transition-state theory on rev-vdW-DF2//r2SCAN+rVV10 run on pristine Ru(0001), reaction Hf(NEtMe)4 → Hf(NEtMe)3* + NEtMe* (Hf(NEtMe)4 = tetrakis(ethylmethylamido)hafnium) at a full inhibitor layer of ethanol (bound by EtOH → C2H5O* + ½ H2; 5.7 per nm²), 1.57 nm² surface unit cell, gas-phase pressure of 10 Pa (remark: not checked against measurements; an unconfirmed saddle; the inhibitors move aside, over an unknown barrier; with estimated vibrations) finished: log10(k/s⁻¹) from the adsorbed state at 250 °C = -13.6
PBEsol run on Q³ α-cristobalite SiO2(101) surface (4.9 SiOH nm⁻²), band of the antisymmetric C-H stretch of CH3 bonded to O (4 modes per cell) at the reacting site after the step O-H* + SiPh(OMe)3 → O-SiPh(OMe)2* + MeOH, 1.6 nm² per periodic cell (remark: such values missed their lab check in r2SCAN+rVV10; the product may have lower forms) finished: intensity-weighted ⟨ν̃_harm⟩ = 3033 cm-1